Computed values

SrCoAl2 (P21/m) / OFR2 / electronic density of states near the Fermi level (within about 0.4 eV) 0.722 states/eV per atom
V$_{2}$Ti$_{2}$O$_{7}$ (Fd$\bar{3}$m, cubic) / r2SCAN / orientationally averaged effective hole mass (harmonic average) 2.761 m_e
Ti$_{2}$Pt$_{2}$Se$_{5}$Te$_{3}$ (P3m1, trigonal) / rev-vdW-DF2 / lattice parameter along the a axis 3.788 Å / c lattice constant 22.52 Å / density ρ 7.495 g/cm3 / average nearest-neighbor distance 2.610 Å
Rb$_{2}$In$_{2}$PbSn (P4mm, tetragonal) / MACE-MPA-0 (machine-learned potential) / bulk modulus K 13 GPa